crystal & symmetry & case & functional & remark & result \\
\hline
Ba2PtSi & Amm2 & (010) surface, 5.0 Å film & HSE06 & - & N(E) within ~0.2 eV of E$_{F}$ 0.572 states/eV per atom \\
RuCoGaGe & F-43m & (110) surface, 10.4 Å film & PBEsol & - & N(E) within ~0.2 eV of E$_{F}$ 0.501 states/eV per atom \\
Ir2CoGe4 & C2/m & (001) surface, 11.1 Å film & PBEsol & - & N(E) within ~0.2 eV of E$_{F}$ 0.505 states/eV per atom \\
tetragonal Cu$_{2}$PSe$_{4}$(101) slab & I$\bar{4}$2m, tetragonal & d$_{slab}$ = 4.8 Å & LDA & - & N(E) within ~0.2 eV of E$_{F}$ 0.694 states/eV per atom \\
monoclinic IrZr$_{2}$P(010) slab & P2$_{1}$/m, monoclinic & d$_{slab}$ = 7.6 Å & rev-vdW-DF2 & - & N(E) within ~0.2 eV of E$_{F}$ 0.746 states/eV per atom \\
VWFe2 & P4/mmm & (110) surface, 5.8 Å film & PBEsol & doubtful & N(E) within ~0.2 eV of E$_{F}$ 1.124 states/eV per atom; largest local spin magnetic moment μ$_{spin}$ 0.774 Bohr magnetons \\
hexagonal CoRu$_{4}$Mo(11$\bar{2}$0) slab & P$\bar{6}$m2, hexagonal & d$_{slab}$ = 4.0 Å & r2SCAN+rVV10 & - & N(E) within ~0.2 eV of E$_{F}$ 1.013 states/eV per atom; near-E$_{F}$ spin polarization 2.63 %; largest local spin magnetic moment μ$_{spin}$ 2.118 Bohr magnetons \\
tetragonal Al$_{4}$Ga$_{4}$Mg$_{5}$(110) slab & I4/m, tetragonal & d$_{slab}$ = 7.7 Å & r2SCAN & doubtful & N(E) within ~0.2 eV of E$_{F}$ 0.333 states/eV per atom \\